First-principles data

Within PET-OMat-S+D3(BJ) (machine-learned potential), KCaHgSb in P-43m is found to have a B0 of 27 GPa.

CrAs2 in P63/mmc was studied in PBEsol, where its B0 equals 111 GPa.

Within PET-OMat-S (machine-learned potential), MnAl4 in I4/m is found to have a B0 of 91 GPa.

Li4Au3Sb in I4/mmm was studied in PBEsol, where its B0 equals 60 GPa.

Ga2Ba3Ge2 in Immm was studied in MACE-MPA-0 (machine-learned potential), where its B0 equals 34 GPa.

CuAgCo2 in P4mm was studied in PBEsol, where its B0 equals 169 GPa.

AlGa2In2Sb5 in C2221 was studied in PET-OMat-S+D3(BJ) (machine-learned potential), where its B0 equals 47 GPa.

Kr in Fm-3m was studied in rVV10, where its B0 equals 5 GPa. When Kr (fcc, Fm-3m) is measured, the bulk modulus is 3.5 GPa.

Ni4Co in I4/m was studied in MACE-MPA-0 (machine-learned potential), where its B0 equals 219 GPa.

Cd2MgSSe2 in Cm was studied in r²SCAN, where its B0 equals 54 GPa.

Al4ScCa in Pmma was studied in SevenNet-l3i5 (machine-learned potential), where its B0 equals 65 GPa.

SnAg2S2Te in Imm2 was studied in PET-OMat-S (machine-learned potential), where its B0 equals 42 GPa.

PdSr2H4 in I4/mmm was studied in PBEsol, where its B0 equals 42 GPa.

Within MACE-MPA-0 (machine-learned potential), Ni2B3 in P63/mmc (remark: doubtful: it relaxed to a cell whose proportions differ from the given one's by over 8%) is found to have a B0 of 170 GPa.

Al3CuPt4 in P2/m (at the lattice parameters of Ag4CuAl3) was studied in PBEsol, where its B0 equals 119 GPa.

Within SevenNet-0 (machine-learned potential), Cu5Pt4Co3 in P3m1 (at the lattice parameters of Co3Ag4Cu5) is found to have a B0 of 138 GPa.

Al3CoIr2 in P4/mmm was studied in PBEsol, where its B0 equals 229 GPa.

Within PET-OMat-S (machine-learned potential), AlInMo4C2 in P-6m2 is found to have a B0 of 177 GPa.

RuMo15 in Pm-3m was studied in PET-OMat-S (machine-learned potential), where its B0 equals 246 GPa.

Within MACE-MPA-0 (machine-learned potential), CuMn7N2 in P4/mmm is found to have a B0 of 157 GPa.

Within PET-OMAD-S (machine-learned potential), AlScMgTe4 in I-4 is found to have a B0 of 24 GPa.

Within PET-MAD-S 1.6 (machine-learned potential), PbCuAu2Te4 in I-42m is found to have a B0 of 50 GPa.

Within SevenNet-0 (machine-learned potential), Al2Si2O7 in P21/m is found to have a B0 of 107 GPa.

Within MACE-MPA-0 (machine-learned potential), AlIn2YN4 in I4/mmm is found to have a B0 of 175 GPa.